Computed values

Crystal & Symmetry & Method & Result \\
\hline
MgFeIn$_{4}$ & Pmma, No. 51 & r²SCAN & largest spin moment within a sphere 2.44 μB \\
Ni$_{14}$AlSi & P4/mmm, No. 123 & r²SCAN & resistivity times mean free path along worst axis 11.8 ×10⁻¹⁶ Ω m²; spin polarisation of current 48 % \\
ZrCuSn & P6$_{3}$mc, No. 186 & r²SCAN & volume 19 Å³ per atom \\
VCo$_{5}$Pt$_{6}$ & Immm, No. 71 & r²SCAN & states at Fermi level with spin-orbit coupling 0.48 per eV per atom; cohesive energy with spin-orbit coupling 5.13 eV/atom \\
MnNpBr$_{6}$ & R$\bar{3}$, No. 148 & r2SCAN+U & band centre from the valence band top (filled shells, Br 4p) -1.60 eV \\
SrVHTeO6 & P21/c & r²SCAN & shear modulus 25.8 GPa; Young's modulus 65.5 GPa; Poisson ratio 0.27; density 4.25 g/cm³; hydrostatic bulk modulus 45.0 GPa; universal anisotropy index 0.62 \\
Ca$_{3}$MoO$_{6}$ & C2/m, No. 12 & r²SCAN & electron density of states mass 1.7 m_e; effective density of conduction states at 300 K 5.8e+19 per cm³; distance to the next conduction band 0.26 eV; hole mass 6.9 m_e; hole density of states mass 17 m_e; effective density of valence states at 300 K 1.7e+21 per cm³ \\
SrFeSbO$_{5}$ & C2/c, No. 15 & HSE & theoretical least direct gap 3.98 eV; theoretical band gap with spin-orbit coupling 3.98 eV \\